First-principles data

formula, symmetry, theory, R at λ = 450 nm [%], R at λ = 550 nm [%], R at λ = 633 nm [%], R at λ = 650 nm [%]
orthorhombic B2Ni3Sc, Imma, r²SCAN, 41, 45, 53, 55
hexagonal Au2BaPt3, P6/mmm, r²SCAN, 51, 57, 60, 60
hexagonal La3P5Sc, P63/mcm, r²SCAN, 39, 41, 37, 37
hexagonal Ir3Rh3V2, P-6m2, r²SCAN, 71, 70, 68, 68
Mg3AuGa3Ge2, P-62m, r²SCAN, 66, 60, 64, 64
trigonal In6PdSr2, P-3m1, r²SCAN, 54, 61, 71, 72
rhombohedral CLa2S, R-3m, r²SCAN, 24, 23, 27, 28
trigonal Ag2LaSn2Y, P3m1, r²SCAN, 49, 53, 56, 57
TiVWAl, F-43m, r²SCAN, 51, 51, 55, 55
orthorhombic AlCu6In, Pmm2, r²SCAN, 32, 68, 87, 89
orthorhombic CaCoPt2Si2, Cmmm, r²SCAN, 47, 51, 57, 58
antiperovskite AlCe3N, -, r²SCAN, 40, 56, 59, 59